DFT results

Task: estimate the DFT (PBEsol) result for the (100) surface plane of VBiO4 (space group C2, No. 5) (9.5 Å thick layer).
Answer: surface energy 0.43 J/m²

Q: What does N12 give for La3Cu4P4O2 (space group I4/mmm)?
A: The density of states within about 0.4 eV of the Fermi level is 0.292 states/eV per atom.

Q: What does r2SCAN meta-GGA give for the (10-10) surface plane of Zn2Sc (space group P63/mmc, No. 194) (9.0 Å thick layer)?
A: The work function is 3.45 eV.

Task: estimate the optPBE-vdW result for a thin film exposing the (11-20) face of AgPt2 (parent-cubic {110} orientation, thickness of about 12 Å, with replacement of the outermost silver by copper).
Answer: work function 5.25 eV

Q: What does SCAN+rVV10 give for a two-dimensional structure of Mo4S5Se2Te (space group Pm, No. 6) (2 layers thick) (remark: doubtful)?
A: The electron affinity is 3.74 eV.

Q: What does HSE06 hybrid DFT give for a neutral Cu interstitial in CaCuAl (space group I4/mmm) (30-atom cell)?
A: The density of states within about 0.4 eV of the Fermi level is 0.270 states/eV per atom.

Q: What does PET-MAD-S 1.6 (machine-learned potential) give for I substituting for Te in Pb2SeTe (space group Pmmn) (1 in 8)?
A: The substitution energy is -0.19 eV.

Q: What does DFT (PBEsol) give for a thin film exposing the (100) face of Ir2HfSc (parent-cubic {110} orientation, thickness of about 9 Å, with replacement of the outermost iridium by rhodium) (remark: doubtful)?
A: The density of states within about 0.2 eV of the Fermi level is 0.605 states/eV per atom.

Q: What does HSE12s give for the (100) surface plane of Ti2PbO5 (space group Pmmn, No. 59) (3.7 Å thick layer)?
A: The ionization energy is 7.57 eV.

Q: What does r2SCAN+SOC give for a neutral Rh-on-Mg antisite in MgTiRh4Zn2 (space group P4/mmm) (32-atom cell)?
A: The density of states within about 0.4 eV of the Fermi level is 0.491 states/eV per atom.

Task: estimate the HSE06 hybrid DFT result for In substituting for Ir (13-fold site) in Ir3Si (space group I4/mcm) (1 in 24) (remark: doubtful: it includes the strain energy of another functional's geometry).
Answer: substitution energy 1.36 eV

Task: estimate the vdW-DF-cx result for the (100) surface plane of HgCd4S4Te (space group Imm2, No. 44) (6.4 Å thick layer) (remark: doubtful: it includes the strain energy of another functional's geometry).
Answer: surface energy 0.52 J/m²

Q: What does r2SCAN meta-GGA give for Rb4SSe (space group P4/mmm, No. 123)?
A: The formation energy is -1.25 eV per atom.

Q: What does PET-MAD-S 1.6+D3(BJ) (machine-learned potential) give for SnMgF6 (space group R-3, No. 148) (remark: doubtful: it relaxed to a cell whose proportions differ from the given one's by over 8%)?
A: The formation energy is -3.20 eV per atom.

Q: What does HSE06 hybrid DFT give for substitutional Sb on the Se site (next to 4 Hg) in Hg2Mg3Se5 (space group I-4m2, No. 119) (site fraction 1/25) (remark: doubtful: a missing or small moment may come from starting with too little spin, or none)?
A: The calculated widest gap near the Fermi level is 1.103 eV and the calculated gap between filled and empty levels is 0.000 eV.

Task: estimate the BEEF-vdW result for a neutral vacancy on the N sublattice (site 5 of 8) in Sc5Y3N8 (space group Cm, No. 8) (32-atom cell, chemical potentials of the pure elements) (remark: doubtful: it includes the strain energy of another functional's geometry).
Answer: formation energy 3.36 eV

Task: estimate the PET-OMAD-S (machine-learned potential) result for LaRh4Ge2 (space group P42/mnm).
Answer: bulk modulus 165 GPa

Task: estimate the PBEsol+D3 result for Cd3Al2GaAs3Se3 (space group Cm) (remark: doubtful: it includes the strain energy of another functional's geometry).
Answer: energy of mixing from CdAlAsSe and CdGaAsSe in the R3m structure 1.018 meV/atom

Q: What does r2SCAN meta-GGA give for a neutral Fe interstitial in Sr2Fe2OSe2F2 (space group I4/mmm) (36-atom cell)?
A: The largest shift of a host atom is 1.126 Å.

Q: What does PET-OMat-S+D3(BJ) (machine-learned potential) give for PtCaH4 (space group Immm, No. 71)?
A: The volume is 10.3 Å³ per atom.

Q: What does r2SCAN meta-GGA give for substitutional F on the O site (next to 1 Ti and 2 V) in VTiO4 (space group I41md, No. 109) (site fraction 1/24)?
A: The substitution energy is -1.46 eV.

Q: What does vdW-DF3-opt2 give for YCu4Al2 (space group I4/mmm) (remark: doubtful: it includes the strain energy of another functional's geometry)?
A: The formation energy is -0.37 eV per atom.

Task: estimate the r2SCAN meta-GGA result for the (110) surface plane of AuPtCa2 (space group P4/mmm, No. 123) (12.4 Å thick layer).
Answer: work function 2.90 eV

Q: What does r2SCAN meta-GGA give for substitutional Bi on the Ge site (9-fold site) in Ca5Ge3H (space group Fmmm, No. 69) (site fraction 1/12)?
A: The density of states within about 0.4 eV of the Fermi level is 0.430 states/eV per atom.

Task: estimate the DFT (PBEsol) result for the (10-10) surface of RhCo (space group P-3m1) (11.3 Å film).
Answer: work function 4.83 eV

Task: estimate the AM05 result for a neutral vacancy on the Au sublattice (next to 1 Ag, 5 Au, 3 In and 1 Sb) in In2AgAu6Sb (space group Cm, No. 8) (30-atom cell, chemical potentials of the pure elements) (remark: doubtful: it includes the strain energy of another functional's geometry).
Answer: formation energy 0.68 eV

Q: What does HSE06 hybrid DFT give for a neutral Sn vacancy (10-fold site) in AgSn5 (space group Fmmm) (24-atom cell)?
A: The density of states within about 0.4 eV of the Fermi level is 0.416 states/eV per atom.

Task: estimate the PBEsol0 result for substitutional Cu on the S site in SO3 (space group P21/c, No. 14) (doped with 12.5% copper).
Answer: calculated widest gap near the Fermi level 3.802 eV, calculated gap between filled and empty levels 1.848 eV, net spin moment of the cell 3 μB and largest spin moment on one atom 1.329 μB

Task: estimate the DFT (PBEsol) result for substitutional Ni on the Ag site (next to 9 Ag and 3 Cu) in Al5Cu5Ag2 (space group P3m1, No. 156) (site fraction 1/8).
Answer: density of states within about 0.4 eV of the Fermi level 0.348 states/eV per atom

Q: What does MACE-MPA-0 (machine-learned potential) give for TlLi2ICl2 (space group I-42m, No. 121)?
A: The volume is 28.0 Å³ per atom.

Task: estimate the DFT (PBEsol) result for the (010) surface plane of Au4HfSc (space group C2/m, No. 12) (8.8 Å thick layer).
Answer: surface energy 2.02 J/m²

Task: estimate the PET-OMat-S (machine-learned potential) result for Ti5Sb (space group Cmmm, No. 65).
Answer: formation energy -0.23 eV per atom